With WC, we obtain for tetragonal Ca₃Fe₂O₅F₂ [I4/mmm] a magnetic moment per atom of 0.64 Bohr magnetons per atom.

With OFR2, we obtain for tetragonal URh₂Ge₂ [I4/mmm] a magnetic moment per atom of 0.00 Bohr magnetons per atom.

With HSE06, we obtain for Zr2VAl3 [R-3m] (spins alternating (0001) planes) a magnetic moment per atom of 0.00 Bohr magnetons per atom.

Calculations on trigonal KMnBiCl₆ [P312] (alternating spin-up and spin-down (101̄1) planes) with r2SCAN yield a magnetic moment per atom of 0.00 Bohr magnetons per atom.

With HISS, we obtain for Nb2CrMn3Co6 [C2/m] a magnetic moment per atom of 1.59 Bohr magnetons per atom.

Calculations on tetragonal MnPt₇ [I4/mmm] (uniaxial strain ∥ [001]: +2.25%) with SOGGA11 yield a magnetic moment per atom of 0.00 Bohr magnetons per atom.

With PBEsol, we obtain for tetragonal W₃MoCu₂Co₁₀ [P4/mmm] (under 2.5 GPa pressure) (remark: doubtful: a reported test of magnetic order or of stability may not show what is said of it) a magnetic moment per atom of 0.13 Bohr magnetons per atom.

Calculations on trigonal CsNiRhCl₆ [P3̄1m] with r2SCAN yield a magnetic moment per atom of 0.22 Bohr magnetons per atom.

Calculations on tetragonal MoMn₂Al₅ [I4/mmm] with r2SCAN yield a magnetic moment per atom of 0.63 Bohr magnetons per atom.

Calculations on cubic MnCo₂Ge [Fm3̄m] (under biaxial strain of +2% in the (111) plane) with TM yield a magnetic moment per atom of 1.25 Bohr magnetons per atom. Measurements on unstrained MnCo2Ge (Fm-3m) find a saturation moment per atom of 1.28 μB.

Calculations on monoclinic TiCr₂MnO₈ [Cm] with r2SCAN yield a magnetic moment per atom of 0.58 Bohr magnetons per atom.

Calculations on cubic VAu [Pm3̄m] with WC yield a magnetic moment per atom of 1.18 Bohr magnetons per atom.